Simulation summary

We ran r2SCAN on a Ga atom (bonded to 5 O; 3.72 Å from the defect) at interstitial H (charge -1; as a hydroxyl; nearest metals Ga at 2.4 Å, Ga at 2.6 Å, Zn at 2.6 Å, Ga at 2.7 Å and Zn at 2.9 Å) in amorphous gallium zinc oxide with an atomic Ga:Zn ratio of 5:1 (remark: such values missed their lab check; a learned potential made the glass; metals trap two of the electrons; includes a lasting rearrangement of the glass) and found that its C_Q (e²qQ/h) of ⁷¹Ga is 21.6 MHz and its ηQ is 0.33.
When a Ga atom (bonded to 4 O; 3.56 Å from the defect) at an O vacancy with one H 3.2 Å away (charge -1; as H on metal; the missing O was bonded to 3 In and 1 Ga; the metals nearest to the vacant site are Ga at 1.7 Å, In at 1.8 Å, In at 2.5 Å, Ga at 3.6 Å and Ga at 3.7 Å) in amorphous In-Ga oxide (In:Ga = 1:1) is calculated with HSE06 on r²SCAN geometries (remark: such values missed their lab check; a learned potential made the glass; metals trap two of the electrons, and in HSE06 such forms are almost never as stable as charge +1), the C_Q (e²qQ/h) of ⁷¹Ga is 10.8 MHz.
We ran LAK on r²SCAN geometries on a Ga atom (bonded to 5 O; 3.93 Å from the defect) at an O vacancy (charge +2; the missing O was bonded to 2 Ga and 1 Zn; nearest metals Ga at 2.7 Å, Ga at 3.2 Å, Ga at 3.3 Å, Zn at 3.4 Å and Ga at 3.5 Å) in amorphous gallium zinc oxide with an atomic Ga:Zn ratio of 1:1 (remark: such values missed their lab check; a learned potential made the glass; includes a lasting rearrangement of the glass) and found that its C_Q (e²qQ/h) of ⁷¹Ga is 18.1 MHz.
When a Ga atom (bonded to 4 O; 3.34 Å from the defect) at an O vacancy (charge 0; the missing O was bonded to 2 In and 1 Ga; nearest metals Ga at 1.4 Å, In at 2.1 Å, In at 2.5 Å, Ga at 2.9 Å and Ga at 3.3 Å) in amorphous indium gallium oxide with an atomic In:Ga ratio of 1:2 is calculated with r2SCAN (remark: such values missed their lab check; a learned potential made the glass), the C_Q (e²qQ/h) of ⁷¹Ga is 22.5 MHz and the ηQ is 0.69.